Calculated properties

According to PBEsol, the Ni atom at the [1-100]-axis symmetric tilt grain boundary on the (11-24) plane of hcp Ru (solute coverage of one atom per 0.65 nm²) (remark: only its sign in r2SCAN was checked against measurements) has a ΔW_sep per solute atom (Rice-Wang), solute at the most stable site of either fracture surface, negative for embrittlement of -0.62 eV. According to PBEsol, Ru in place of Co at the Σ3 (112)[1-10] symmetric tilt boundary of CaF2-structure CoSi2 (solute coverage of one atom per 1.04 nm²) (remark: not checked against measurements; the fracture surfaces are metastable) has a ΔW_sep per solute atom (Rice-Wang), as-cleaved solute site, negative for embrittlement of 0.51 eV. According to PBEsol, interstitial O at the (114)[1-10] symmetric tilt grain boundary in C11b WSi2 (solute coverage of one atom per 0.82 nm²) (remark: not checked against measurements) has a ΔW_sep per solute atom (Rice-Wang), as-cleaved solute site, negative for embrittlement of -2.22 eV. At the r2SCAN level, Cr impurity in the Σ5 (001) twist GB of bcc Mo (solute coverage of one atom per 0.99 nm²) (remark: only its sign was checked against measurements) shows a ΔW_sep per solute atom (Rice-Wang), solute at the most stable site of either fracture surface, negative for embrittlement of 0.19 eV and a change in work of separation per unit area (solute at its most stable site on either fracture surface) of 0.03 J/m2. According to r2SCAN, H at the Σ7 (321)[-111] symmetric tilt grain boundary in bcc W (solute coverage of one atom per 0.94 nm²) (remark: only its sign was checked against measurements) has a ΔW_sep per solute atom (Rice-Wang), solute at the most stable site of either fracture surface, negative for embrittlement of -0.98 eV and a change in work of separation per unit area (solute at its most stable site on either fracture surface) of -0.17 J/m2. At the r2SCAN level, interfacial Al at coincident Ru(0001)/3C-SiC(111) (Si-terminated) (one impurity atom per 0.76 nm², near-coincidence match of 4:3 surface cells, in-plane rotation 30°, misfit accommodated by straining SiC 1.4% and 1.4%) (remark: this method missed its lab check; an idealized interface, with no sites tried inside the SiC; a lower, rearranged form on a fracture surface isn't counted; includes a transfer of charge that parted faces wouldn't have) shows a Rice-Wang change in work of separation per solute atom, solute on the SiC fracture surface (negative if embrittling) of 0.03 eV and a ΔW_sep (solute on the SiC fracture surface) of 0.01 J/m2. According to r2SCAN, Sn segregant at the Ta-terminated Mo(110)/WC-type TaN(0001) coincidence interface (one impurity atom per 1.05 nm², near-coincidence match of 15:14 surface cells, in-plane rotation 0.4°, misfit accommodated by straining TaN 1.4% and -0.7%) (remark: this method missed its lab check; an idealized interface, with no sites tried inside the TaN; the host has moments that may be an artifact) has a free-surface minus interface segregation energy per solute atom (Rice-Wang, negative = embrittling), with the solute on the Mo fracture surface of -1.99 eV and a ΔW_sep per unit area, solute staying with the Mo slab on separation of -0.30 J/m2. According to RPBE, Zn at the Σ3 (112)[1-10] symmetric tilt grain boundary in fcc Rh (one solute atom per 0.71 nm²) (remark: only its sign in r2SCAN was checked against measurements) has a ΔW_sep per solute atom (Rice-Wang), as-cleaved solute site, negative for embrittlement of -0.44 eV. According to PBEsol, Fe at the coincidence boundary between Cu (111) and Ru (0001) (1 solute per 0.72 nm², 13:12 surface unit cell match, twist angle 16.1°, Ru strain -2.7% and -2.7%) (remark: the same calculation in r2SCAN missed its lab check; an idealized interface, with no sites tried inside the Ru; the conductor would break within itself first) has a free-surface minus interface segregation energy per solute atom (Rice-Wang, negative = embrittling), with the solute on the Ru fracture surface of 0.69 eV. According to PBEsol, substitutional Cl on an Mo site at the coincidence interface between tetragonal MoSi2(110) and Ru(0001) (1 solute per 1.24 nm², 7:19 surface unit cell match, twist angle 4.2°, Ru strain 1.6% and 1.3%) (remark: the same calculation in r2SCAN missed its lab check; an idealized interface, with no sites tried inside the Ru; the conductor would break within itself first) has a free-surface minus interface segregation energy per solute atom (Rice-Wang, negative = embrittling), with the solute on the Ru fracture surface of -4.21 eV. At the PBEsol level, Cr segregant at the coincidence interface between Rh(111) and β-Si3N4(0001) (one impurity atom per 1.56 nm², near-coincidence match of 25:3 surface cells, in-plane rotation 30°, misfit accommodated by straining Si3N4 2% and 2%) (remark: the same calculation in r2SCAN missed its lab check; an idealized interface, with no sites tried inside the Si3N4; the fracture surfaces are metastable) shows a free-surface minus interface segregation energy per solute atom (Rice-Wang, negative = embrittling), with the solute on the Rh fracture surface of -0.19 eV. At the r2SCAN level, Br-doped Σ3 (111)[1-10] symmetric tilt grain boundary of fcc Cu (solute coverage of one atom per 0.66 nm²) (remark: only its sign was checked against measurements) shows a ΔW_sep per solute atom (Rice-Wang), as-cleaved solute site, negative for embrittlement of -3.55 eV and a Δ(2γ_int), solute left at its as-cleaved site of -0.86 J/m2.